When neutral V<sub>Pt</sub> (12-fold site) in P1 Pt5 Sn1 (No. 123) (28-atom cell, from the pure elements) is calculated with DFT-PBEsol, the formation energy is 0.22 eV.
We ran DFT-PBEsol on neutral V<sub>Te</sub> (site 2 of 2) in Te1 Zr2 (No. 12) (36-atom cell, Zr-rich) and found that its formation energy is 1.57 eV.
We ran PET-OMat-S (machine-learned potential) on a neutral Pd vacancy in W2Ir9Pd (P4/mmm) (48-atom cell, from the pure elements) and found that its formation energy is 1.40 eV.
When neutral Li<sub>i</sub> in Ba2 Cu1 Hg1 O4 (No. 123) (32-atom cell, from the pure elements) is calculated with DFT-PBEsol, the formation energy is -0.28 eV.
We ran DFT-PBEsol on neutral O<sub>i</sub> in F6 In1 Mn1 V1 (No. 149) (27-atom cell, from the pure elements) and found that its formation energy is -2.51 eV.
We ran PET-MAD-S 1.6 (machine-learned potential) on neutral Pt<sub>Sc</sub> (next to 8 Pt and 6 Sc) in Ga1 Pt4 Sc5 (No. 123) (40-atom cell, from the pure elements) and found that its formation energy is 0.50 eV.
We ran vdW-DF2 on neutral V<sub>Sc</sub> (14-fold site) in O1 Pd1 Sc3 (No. 63) (30-atom cell, from the pure elements) (remark: doubtful: it includes the strain energy of another functional's geometry) and found that its formation energy is 1.64 eV.
We ran rev-vdW-DF2 on neutral Re<sub>Si</sub> (6-fold site) in Re1 Si1 Ta1 (No. 157) (27-atom cell, from the pure elements) (remark: doubtful: it includes the strain energy of another functional's geometry) and found that its formation energy is 2.60 eV.